DFT results

* Pb₆Te₃SeS₂ [Pmmm]: r²SCAN (remark: doubtful) m_e* 0.18 m₀
* Cs₂Tl₃Cl₅(100) [C2/m], 13.3 Å film: LDA (remark: doubtful: it includes the strain energy of another functional's geometry) specific surface energy 0.25 J m⁻²
* Cd₄HgS₃Se₂ [Cm], Zn atom occupying a Cd lattice site (next to 4 Se), 1 in 12: mBEEF (remark: doubtful: it includes the strain energy of another functional's geometry) substitution energy -0.13 eV
* Pt₃CdO₆ [Cmmm]: r²SCAN lattice constant a 7.224 Å, lattice constant b 10.20 Å, c-axis length 3.188 Å
* Ta₂Co₃Au₂ [R3̄m]: PBEsol+SOC DOS near E_F (about ±0.2 eV) 0.822 states/eV per atom
* GaTeSiAs [P3m1], sheet, 1 layer: vdW-DF-C09 (remark: doubtful) electron affinity χ 4.13 eV
* IrCu₃(101̄0) [P6₃/mmc], 9.0 Å film: GGA-PBEsol DOS near E_F (about ±0.2 eV) 0.942 states/eV per atom
* La₄AsTe₇ [P4̄m2], neutral As interstitial, 24-atom cell, from the pure elements: GGA-PBEsol (remark: doubtful: the cell's symmetry or starting geometry may have kept it from a lower structure) defect formation energy 2.90 eV
* tausonite (strontium titanate), As atom occupying an O lattice site, 1 in 24: r²SCAN (remark: doubtful: the cell's symmetry or starting geometry may have kept it from a lower structure) substitution energy 9.63 eV
* RbLi2InCl6 [R-3], (11-20) surface, 12.7 Å film: r²SCAN+rVV10 specific surface energy 0.30 J m⁻²
* Ti2In2N [R-3m], (10-11) surface, 8.1 Å film: GGA-PBEsol specific surface energy 1.77 J m⁻²
* Ga₂TeSe [C2/m]: r²SCAN+D3(BJ) (remark: doubtful) m_e* 0.31 m₀
* In2SnTeO8 [Cmmm], (010) surface, 7.0 Å film: r²SCAN+D3(BJ) electron affinity χ 5.94 eV
* Al2NP [P-4m2], Ge substituting for N, 1 in 8: WC DOS near E_F (about ±0.4 eV) 0.108 states/eV per atom
* PbGe3Te12 [I4/mmm]: GGA-PBEsol ΔH_f -0.03 eV atom⁻¹
* K₂Li₂ThS₄ [C2/m]: r²SCAN+SOC (remark: doubtful) m_e* 0.99 m₀
* YSc5InN7 [R3m], neutral Y-on-Sc antisite (site 2 of 5), 42-atom cell, from the pure elements: r²SCAN defect formation energy 0.76 eV
* Ti₆C₂N [P4₂/mnm]: SevenNet-0 (machine-learned potential) average volume per atom 12.9 Å^3/atom
* gahnite (zinc aluminate), P atom occupying a Zn lattice site, 1 in 8: mTASK total magnetization of the cell 0.995 Bohr magnetons, largest single-site spin moment (m_max) 0.411 Bohr magnetons
* gadolinium tantalate [P2/c], Mo atom occupying a Ta lattice site, 25% Mo: HSE calculated widest DOS gap near the Fermi level E_F 2.167 eV, calculated energy gap between occupied and unoccupied states 1.996 eV, total magnetization of the cell 29 Bohr magnetons, largest single-site spin moment (m_max) 6.949 Bohr magnetons
* Li₃Ba₂NbN₄ [C2/c]: GGA-PBEsol (remark: doubtful) m_e* 1.05 m₀
* ScGeBiTe₄ [R3m], free-standing 2D crystal, 1 layer: rev-vdW-DF2 (remark: doubtful) electron affinity χ 5.00 eV
* BaSr2S3 [Immm], Cl substituting for S (site 1 of 2), 1 in 15: HSE calculated widest DOS gap near the Fermi level E_F 3.295 eV, calculated energy gap between occupied and unoccupied states 0.000 eV
* La₂AsSb(110) [P4/mmm], 15.7 Å film: r²SCAN calculated VBM–CBM gap 0.00 eV